DFT results

hexagonal Al5W (No. 182), neutral tungsten vacancy, 48-site supercell | r²SCAN+rVV10 | electronic DOS in a window of about ±0.4 eV centered on the Fermi energy 0.215 states/eV per atom
Ge3N4 (P31c), neutral Ge vacancy (site 1 of 2), 28-atom cell | revPBE (remark: doubtful: the moment doesn't fit the electron count, so bands are partly filled on this k-mesh) | net μ_spin per cell 3.638 μ_B | largest local spin magnetic moment μ_spin 0.874 μ_B
InZr2C MAX phase | DFT (PBEsol) | lattice parameter along the a axis 3.328 Å | unit cell dimension c 14.93 Å; vs observed: a = 3.34, c = 14.91 Å (MAX phase)
orthorhombic CuPt2Co (No. 47), palladium on the platinum site, with 25% palladium | DFT (PBE) | electronic DOS in a window of about ±0.4 eV centered on the Fermi energy 0.976 states/eV per atom | spin polarisation in the vicinity of the Fermi level -53.20 % | net μ_spin per cell 5.23 μ_B | largest local spin magnetic moment μ_spin 2.008 μ_B
fcc lanthanum, (001) surface, 5.1 Å thick film | DFT (PBEsol) | average nearest-neighbor distance ⟨d_NN⟩ 3.548 Å | separation of the film's two opposite outermost atomic planes 2.443 Å | min. internuclear distance 3.548 Å
orthorhombic FeNi (No. 51), (001) surface, 17.2 Å thick film | r2SCAN meta-GGA | electronic DOS in a window of about ±0.2 eV centered on the Fermi energy 0.570 states/eV per atom | spin polarisation in the vicinity of the Fermi level -52.80 % | largest local spin magnetic moment μ_spin 3.150 μ_B
titanium dioxide(B) (No. 12), (001) surface, 12.4 Å thick film | HSE06 hybrid DFT | calculated band gap 4.22 eV; vs observed: TiO2 (TiO2 (B), C2/m): band gap = 3.0 eV (n-type)
rhombohedral RhTi (No. 166), (11-20) surface, 7.3 Å thick film | DFT (PBE) | electronic DOS in a window of about ±0.2 eV centered on the Fermi energy 1.150 states/eV per atom
CdHg2Te3, (010) film, about 14 Å thick ({110} on the underlying cubic axes), with Se for the outermost Te | DFT (PBE) | calculated band gap 0.53 eV
corundum-type indium(III) sulfide, (10-11) surface, 5.5 Å thick film | HSE06@PBE | ionization potential 6.84 eV
Hf2ZrNbO8 (C222) | DFT (PBE) | formation energy from the elements -3.24 eV per atom
monoclinic AlCrB3 (No. 8), (010) surface, 8.8 Å thick film | DFT (PBEsol) (remark: doubtful) | surface energy σ 2.74 J/m2
rhombohedral sodium lutetium sulfide (No. 166), (11-20) surface, 5.7 Å thick film | HSE06 hybrid DFT | electron affinity 2.34 eV
tetragonal CuNiCo (No. 107), (110) surface, 5.2 Å thick film | DFT (PBEsol) | electronic DOS in a window of about ±0.2 eV centered on the Fermi energy 1.185 states/eV per atom | spin polarisation in the vicinity of the Fermi level -75.23 % | largest local spin magnetic moment μ_spin 1.866 μ_B
orthorhombic GaPt2Sb (No. 31) | WC (remark: doubtful: it includes the strain energy of another functional's geometry) | formation energy from the elements -0.43 eV per atom
CdSe, (10-10) film, about 8 Å thick | HSE06 hybrid DFT | calculated minimum direct band gap 2.192 eV
CdHgZnSe3 (P3m1) | HSE06 hybrid DFT | calculated band gap 0.79 eV
monoclinic NiPd3 (No. 15), (001) surface, 8.8 Å thick film | vdW-DF-cx (remark: doubtful: it includes the strain energy of another functional's geometry) | surface energy σ 1.96 J/m2
monoclinic Si5C3SnGe (No. 8) | MACE-MPA-0 (machine-learned potential) | bulk modulus K 115 GPa
arsenopyrite (iron arsenic sulfide), neutral iron on the sulfur site, 36-atom simulation cell, with respect to the elemental phases | MACE-MPA-0 (machine-learned potential) | ΔE_f 3.26 eV
C15 CaAl2 (Fd-3m) | DFT (PBE) | electronic DOS in a window of about ±0.4 eV centered on the Fermi energy 0.492 states/eV per atom
rhombohedral Al2YLaO6 (No. 155), lead on the aluminum site, 1 in every 8 substituted | HSE06@PBE | calculated highest occupied to lowest unoccupied eigenvalue gap 1.110 eV | net μ_spin per cell 0.999 μ_B | largest local spin magnetic moment μ_spin 0.241 μ_B
AlBa2As, (010) slab, thickness ≈ 8 Å, indices referred to the ordered cell | revPBE+D3(BJ) | vacuum work function 2.83 eV
triclinic Ge2SnSiO8 (No. 1) | HSE06@PBE | calculated band gap 5.16 eV
Hf2RuNi (P4/mmm), (110) surface, 8.9 Å film | DFT (PBEsol) | electronic DOS in a window of about ±0.2 eV centered on the Fermi energy 0.803 states/eV per atom
orthorhombic HZO (No. 59), (010) surface, 7.2 Å thick film | HSE03 | ionization potential 6.89 eV
monoclinic In2Cu3ScO6 (No. 12), neutral copper vacancy (site 1 of 2), 36-site supercell | DFT (PBEsol) | net μ_spin per cell 1 μ_B | largest local spin magnetic moment μ_spin 0.113 μ_B
B2 AlSc (No. 221), (110) surface, 21.3 Å thick film | DFT (PBEsol) | surface energy σ 1.46 J/m2
monoclinic manganese molybdate (No. 13), (001) surface, 9.5 Å thick film | DFT-LDA (remark: not the ground state) | average nearest-neighbor distance ⟨d_NN⟩ 1.847 Å | separation of the film's two opposite outermost atomic planes 8.653 Å | min. internuclear distance 1.798 Å
monoclinic Zn5S4Se (No. 8) | PET-OMAD-S (machine-learned potential) | lowest optical-branch frequency at the BZ center (negative for an imaginary mode) 64.69 1/cm
NiSbSe (P213) | DFT (PBE) | electronic DOS in a window of about ±0.4 eV centered on the Fermi energy 0.450 states/eV per atom
trigonal In3P2Sb (No. 156), germanium on the antimony site, 1 in every 4 substituted | r²SCANh | calculated highest occupied to lowest unoccupied eigenvalue gap 0.000 eV